First-principles data

DFT (r2SCAN) gives Ba2PtAuAl4 (Amm2) a CIE 1976 lightness of 73, an a* of 4, a color parameter b* of 7 and a chroma in the CIE L*a*b* colour space of 8. DFT (r2SCAN) gives Ni3Rh4Si (I4/mmm) a CIE 1976 lightness of 83, an a* of 2, a color parameter b* of 0.00 and a chroma in the CIE L*a*b* colour space of 2. DFT (r2SCAN) gives orthorhombic Sr7Ge3N2 (Cmmm, No. 65) a CIE 1976 lightness of 68, an a* of -1, a color parameter b* of 1 and a chroma in the CIE L*a*b* colour space of 2. DFT (r2SCAN) gives monoclinic RhPdAl4 (C2/m, No. 12) a CIE 1976 lightness of 76, an a* of 4, a color parameter b* of -2 and a chroma in the CIE L*a*b* colour space of 4. DFT (r2SCAN) predicts that monoclinic NiPd3Ge4 (Pm, No. 6) has a CIE 1976 lightness of 80, an a* of -2, a color parameter b* of 1 and a chroma in the CIE L*a*b* colour space of 2. DFT (r2SCAN) predicts that tetragonal Ru2ZnSi2 (P4/mbm, No. 127) has a CIE 1976 lightness of 71, an a* of 2, a color parameter b* of 1 and a chroma in the CIE L*a*b* colour space of 3. DFT (r2SCAN) predicts that Y6P5 (C2/m) has a CIE 1976 lightness of 66, an a* of -3, a color parameter b* of 0.00 and a chroma in the CIE L*a*b* colour space of 3. DFT (r2SCAN) gives tetragonal NbZnGaAl (I-4m2, No. 119) a CIE 1976 lightness of 73, an a* of 2, a color parameter b* of -1 and a chroma in the CIE L*a*b* colour space of 2.